Calculated properties

compound & space group & functional & result \\
\hline
Rb2LiLaCl6 & Fm-3m & r²SCAN+rVV10 & 4p-projected electron count per Rb site in the occupied bands 6.0; occupied Rb 4p band center relative to the valence band maximum -8.81 eV; 5d-projected electron count per La site in the occupied bands 1.7; 4f-projected electron count per La site in the occupied bands 0.2; occupied La 4f band center relative to the valence band maximum -0.67 eV; 3p-projected electron count per Cl site in the occupied bands 5.6 \\
Na$_3$YbF$_7$ & Cm & r²SCAN & 5d-projected electron count per Yb site in the occupied bands 1.1; E$_F$-referenced center of mass of the occupied Yb 5d partial DOS -2.42 eV; 4f-projected electron count per Yb site in the occupied bands 12.7; E$_F$-referenced center of mass of the occupied Yb 4f partial DOS -2.45 eV; 2p-projected electron count per F site in the occupied bands 5.6; E$_F$-referenced center of mass of the occupied F 2p partial DOS -1.51 eV \\
Pd$_3$Au$_3$In & R$\bar{3}$m & r²SCAN & 5p-projected electron count per In site in the occupied bands 1.9; E$_F$-referenced center of mass of the occupied In 5p partial DOS -3.82 eV \\
C8H12N2NiO4S & Pmc21 & r²SCAN+rVV10 & 2p-projected electron count per C site in the occupied bands 2.9; occupied C 2p band center relative to the valence band maximum -4.67 eV; 2p-projected electron count per O site in the occupied bands 4.9; occupied O 2p band center relative to the valence band maximum -4.04 eV; 3p-projected electron count per S site in the occupied bands 1.2; occupied S 3p band center relative to the valence band maximum -7.22 eV \\
ordered Mg$_{0.5}$Cd$_{0.5}$S & P$\bar{4}$m2 & r²SCAN & 4d-projected electron count per Cd site in the occupied bands 10; occupied Cd 4d band center relative to the valence band maximum -7.29 eV; 3p-projected electron count per S site in the occupied bands 5.4; occupied S 3p band center relative to the valence band maximum -1.75 eV \\
Mg$_2$Rh$_3$Sn$_2$ & R$\bar{3}$m & r²SCAN & 4d-projected electron count per Rh site in the occupied bands 8.6; E$_F$-referenced center of mass of the occupied Rh 4d partial DOS -2.38 eV; 5s-projected electron count per Sn site in the occupied bands 1.4; E$_F$-referenced center of mass of the occupied Sn 5s partial DOS -8.12 eV; 5p-projected electron count per Sn site in the occupied bands 2.8; E$_F$-referenced center of mass of the occupied Sn 5p partial DOS -3.62 eV \\
MnSbPoO$_6$ & Cc & r²SCAN+U & 6p-projected electron count per Po site in the occupied bands 1.6; occupied Po 6p band center relative to the valence band maximum -5.57 eV; 2p-projected electron count per O site in the occupied bands 5.0; occupied O 2p band center relative to the valence band maximum -3.57 eV \\
Rb2YF5 & Pnma & r²SCAN & 4p-projected electron count per Rb site in the occupied bands 6.0; occupied Rb 4p band center relative to the valence band maximum -6.70 eV; 4d-projected electron count per Y site in the occupied bands 1.0; occupied Y 4d band center relative to the valence band maximum -1.69 eV; 2p-projected electron count per F site in the occupied bands 5.7; occupied F 2p band center relative to the valence band maximum -0.90 eV \\
ordered TiPdCuGa$_{0.5}$Al$_{0.5}$ & P$\bar{4}$m2 & r²SCAN & 4s-projected electron count per Ga site in the occupied bands 1.2; E$_F$-referenced center of mass of the occupied Ga 4s partial DOS -7.24 eV; 4p-projected electron count per Ga site in the occupied bands 2.8; E$_F$-referenced center of mass of the occupied Ga 4p partial DOS -3.32 eV; 3p-projected electron count per Al site in the occupied bands 2.7; E$_F$-referenced center of mass of the occupied Al 3p partial DOS -3.29 eV \\
Ba$_5$SiBi$_2$ & Pnma & r²SCAN+rVV10 & 6p-projected electron count per Bi site in the occupied bands 4.9; occupied Bi 6p band center relative to the valence band maximum -1.10 eV \\
Sc$_6$CoRh$_5$ & Cmmm & r²SCAN & 3d-projected electron count per Sc site in the occupied bands 1.8; E$_F$-referenced center of mass of the occupied Sc 3d partial DOS -2.48 eV; 3d-projected electron count per Co site in the occupied bands 7.9; E$_F$-referenced center of mass of the occupied Co 3d partial DOS -1.89 eV; 4d-projected electron count per Rh site in the occupied bands 8.4; E$_F$-referenced center of mass of the occupied Rh 4d partial DOS -2.88 eV \\
CaPtGeSi$_2$ & I4mm & r²SCAN & 3p-projected electron count per Si site in the occupied bands 2.8; E$_F$-referenced center of mass of the occupied Si 3p partial DOS -4.26 eV \\
SrAuInGa2 & Imm2 & r²SCAN & 5d-projected electron count per Au site in the occupied bands 9.6; E$_F$-referenced center of mass of the occupied Au 5d partial DOS -5.05 eV; 5s-projected electron count per In site in the occupied bands 1.1; E$_F$-referenced center of mass of the occupied In 5s partial DOS -5.75 eV; 5p-projected electron count per In site in the occupied bands 2.2; E$_F$-referenced center of mass of the occupied In 5p partial DOS -3.39 eV \\
Ca$_3$Rh$_2$Ga$_4$ & C2/m & r²SCAN & 4d-projected electron count per Rh site in the occupied bands 8.5; E$_F$-referenced center of mass of the occupied Rh 4d partial DOS -2.30 eV; 4s-projected electron count per Ga site in the occupied bands 1.3; E$_F$-referenced center of mass of the occupied Ga 4s partial DOS -6.48 eV; 4p-projected electron count per Ga site in the occupied bands 2.5; E$_F$-referenced center of mass of the occupied Ga 4p partial DOS -2.60 eV \\
La$_2$AgAlSe$_5$ & Cmc2$_1$ & r²SCAN+rVV10 & 4d-projected electron count per Ag site in the occupied bands 9.9; occupied Ag 4d band center relative to the valence band maximum -3.11 eV; 5d-projected electron count per La site in the occupied bands 1.8; 4f-projected electron count per La site in the occupied bands 0.2; occupied La 4f band center relative to the valence band maximum -1.44 eV; 3p-projected electron count per Al site in the occupied bands 1.7 \\
Ag(IO$_3$)$_2$ & P2$_1$ & r²SCAN & 4d-projected electron count per Ag site in the occupied bands 9.4; occupied Ag 4d band center relative to the valence band maximum -2.75 eV; 5p-projected electron count per I site in the occupied bands 2.2; occupied I 5p band center relative to the valence band maximum -5.50 eV; 2p-projected electron count per O site in the occupied bands 4.9; occupied O 2p band center relative to the valence band maximum -2.91 eV \\